Calculated properties

* a-InGaZnO₄ obtained at a quenching rate of 3 K ps⁻¹, Ga atom (bonded to 4 O at 1.81 to 1.92 Å) (the higher in coupling of 2 such), non-defective cell, melt-quench realization 2: r2SCAN (remark: such values missed their lab check; a learned potential made the glass) ⁷¹Ga quadrupole coupling C_Q (eQV_zz/h) 27.4 MHz, EFG tensor asymmetry 0.24